Simulation summary

[r2SCAN] GaZn₂Sc in No. 123: average Bader volume of Sc = 11.2 Å³, average Bader volume of Zn = 17.3 Å³, average Bader volume of Ga = 19.9 Å³
[r2SCAN] FeTa₂B₂ in No. 71: avg. Bader charge (Ta) = 1.25 e, avg. Bader charge (Fe) = -0.17 e, avg. Bader charge (B) = -1.17 e
[r2SCAN+rVV10] C₁₈H₁₆CuNa₂O₁₆ in No. 2: elastic constant C11 = 48.7 GPa, elastic constant C12 = 15.6 GPa, elastic constant C13 = 36.3 GPa, elastic constant C22 = 36.9 GPa, elastic constant C23 = 19.5 GPa, elastic constant C33 = 81.5 GPa
[r2SCAN] Li₄P₃ in No. 62: C_abs/V of a small sphere in water (400–700 nm) = 8.5 μm²/μm³, C_abs/V of a small sphere in water (700–1350 nm) = 11 μm²/μm³